When trigonal CaMg2Bi2(10-11)/chalcopyrite AgInTe2(001) is calculated with r2SCAN+rVV10, the work of separation is 0.437 J/m², the shortest distance across is 2.80 Å and the interface dipole is -1.61 eV.

We ran r2SCAN+rVV10 with HSE06 band edges on Fm-3m ZrO2(111) on P-3m1 SrZn2P2(0001) and found that its valence offset (film less substrate) is -3.70 eV and its conduction offset (film less substrate) is -0.150 eV.

We ran r2SCAN+rVV10 on rhombohedral RbSmSe2(10-11)/hexagonal ZnO(10-10) and found that its work of separation is 0.642 J/m², its shortest distance across is 2.41 Å and its interface dipole is -1.40 eV.

We ran r2SCAN+rVV10 with HSE06 band edges on a film of monoclinic YNbO4(010) on monoclinic LuTaO4(010) and found that its valence offset (film less substrate) is 0.124 eV and its conduction offset (film less substrate) is -0.400 eV.

When I4/mmm Ba4As2O(001) on Fm-3m RbI(100) is calculated with r2SCAN+rVV10, the work of separation is 0.478 J/m², the shortest distance across is 3.49 Å and the interface dipole is -0.343 eV.

When Pna21 MgSiN2(010) on Fm-3m Rb2S(111) is calculated with r2SCAN+rVV10 with HSE06 band edges, the valence offset (film less substrate) is -0.524 eV and the conduction offset (film less substrate) is 2.10 eV.

When a film of cubic Rb2Se(110) on cubic Si(110), coincidence cell 4 is calculated with r2SCAN+rVV10 with HSE06 band edges, the valence offset (film less substrate) is -1.64 eV and the conduction offset (film less substrate) is -0.121 eV.

We ran r2SCAN+rVV10 with HSE06 band edges on tetragonal TaAs(103) on top of cubic Gd2O3(110) (remark: this method failed a lab check: a barrier's change between two metals on one substrate; 4f levels left out) and found that its electron barrier is 1.89 eV and its hole barrier is 3.50 eV.

When In5P3S3 (space group Pmm2) is calculated with r2SCAN+rVV10, the bulk modulus is 43 GPa.

When a film of orthorhombic AlGaN2(100) [wurtzite (11-20)] on HfO2(010) (Pbca) is calculated with r2SCAN+rVV10 with HSE06 band edges, the valence offset (film less substrate) is 1.24 eV and the conduction offset (film less substrate) is -0.378 eV.

We ran r2SCAN+rVV10 with HSE06 band edges on a film of SiO2(101) (P4_12_12) on rhombohedral MgTiO3(0001) and found that its valence offset (film less substrate) is -3.47 eV and its conduction offset (film less substrate) is -1.18 eV.

When Fm-3m PbTe(100) on Cmce Ba5Sb4(001), fit 2 is calculated with r2SCAN+rVV10, the work of separation is 0.695 J/m², the shortest distance across is 3.18 Å and the interface dipole is 1.75 eV.

When a CuMo gate on ZrO2 is calculated with r2SCAN meta-GGA (remark: a learned potential made the glass; this method failed a lab check: effective work function on HfO₂), the effective work function is 4.00 eV.

We ran r2SCAN+rVV10 on R-3m RbLuS2(0001) on Cmcm Ta3N5(001) and found that its work of separation is 0.258 J/m², its shortest distance across is 3.25 Å and its interface dipole is -1.68 eV.

We ran r2SCAN+rVV10 with HSE06 band edges on monoclinic Pd7Se2(001) on top of zinc-blende AlSb(100) (remark: this method failed a lab check: a barrier's change between two metals on one substrate) and found that its electron barrier is 1.10 eV and its hole barrier is 0.452 eV.

We ran r2SCAN+rVV10 with HSE06 band edges on a film of cation-ordered rock-salt Li3NbO4(100) on cubic NaBr(100) and found that its valence offset (film less substrate) is -1.08 eV and its conduction offset (film less substrate) is -0.935 eV.

We ran r2SCAN+rVV10 on chalcopyrite CuBS2(101)/cubic MgTe2(100) and found that its work of separation is 0.745 J/m², its shortest distance across is 2.45 Å and its interface dipole is 0.266 eV.

When orthorhombic Al4CO4(110)/rhombohedral ZnTiO3(0001) is calculated with r2SCAN+rVV10, the work of separation is 1.35 J/m², the shortest distance across is 1.84 Å and the interface dipole is 0.785 eV.

We ran r2SCAN+rVV10 with HSE06 band edges on a film of trigonal CaCd2P2(0001) on trigonal SrMg2N2(0001) and found that its valence offset (film less substrate) is 0.821 eV and its conduction offset (film less substrate) is -0.506 eV.

When rutile RuO2(101)/tetragonal Ag4SiO4(110) is calculated with r2SCAN+rVV10, the shortest distance across is 2.27 Å and the interface dipole is 0.936 eV.

We ran r2SCAN+rVV10 on bcc V(110)/c-BN(110) (remark: this method failed a lab check: work of separation) and found that its work of separation is 4.04 J/m².

We ran r2SCAN+rVV10 on orthorhombic SrGd2O4(100)/tetragonal Y2Ge2O7(100) and found that its work of separation is 1.34 J/m², its shortest distance across is 2.18 Å and its interface dipole is -2.17 eV.

We ran r2SCAN meta-GGA on orthorhombic TiTaSi (titanium tantalum silicide) (space group Fmmm) (substrate: TiN(111)) and found that its strain at the best simple match to TiN(111) is 3.8 % and its smallest cell that fits TiN(111) within 2% is 116 Å².

We ran HSE06 hybrid DFT on Ba3Sn2S7 (space group P21/c) and found that its calculated band gap is 3.33 eV.

When SiGe (Ge content 96.875%)/InAlP (In content 25%) on a (110) Ge substrate is calculated with HSE06 + SOC (remark: this method failed a lab check: barrier for electrons), the electron barrier from the first layer into the second is -0.0444 eV.

We ran r2SCAN meta-GGA on Nb4O5 (space group Cmmm) and found that its density is 6.76 g/cm³, its energy above competing phases is 32 meV/atom, its cohesive energy is 6.83 eV/atom and its states at Fermi level is 0.24 per eV per atom.

We ran r2SCAN+rVV10 with HSE06 band edges on a film of cubic SrTiO3(100) on orthorhombic PtGeSe(100), coincidence cell 2 and found that its valence offset (film less substrate) is -2.41 eV and its conduction offset (film less substrate) is 0.0241 eV.

When orthorhombic FeSe2(010)/orthorhombic BaSiO3(001), coincidence cell 2 is calculated with r2SCAN+rVV10, the work of separation is 0.420 J/m², the shortest distance across is 2.91 Å and the interface dipole is 0.970 eV.

When tetragonal Sr3SiO5(100)/triclinic HfZrO4(101) [baddeleyite (-101)] is calculated with r2SCAN+rVV10, the work of separation is 2.00 J/m², the shortest distance across is 2.06 Å and the interface dipole is -2.40 eV.

We ran r2SCAN+rVV10 on cubic TiRu(110)/cubic HfPdSn(110) and found that its shortest distance across is 2.66 Å and its interface dipole is 0.101 eV.

When Ge/SiGe (Ge content 43.75%) on a (110) Ge substrate is calculated with HSE06 + SOC, the electron barrier from the first layer into the second is -0.186 eV, the hole barrier from the first layer into the second is 0.345 eV, the calculated first layer's gap is 0.716 eV and the calculated second layer's gap is 0.875 eV.

When orthorhombic NaAlF4(010)/cubic InP(110) is calculated with r2SCAN+rVV10, the work of separation is 0.204 J/m², the shortest distance across is 3.05 Å and the interface dipole is -0.394 eV.